Simulation summary

Y-Rh-Au compound Y5RhAu4 [P4/mmm], (110) facet, 5.0 Å film by DFT (PBEsol) → surface energy γ 1.08 J m-2
La-Ir-Pd compound La2IrPd [P2_1/m], (010) facet, 4.4 Å film by N12 (remark: doubtful: it includes the strain energy of another functional's geometry) → surface energy γ 0.89 J m-2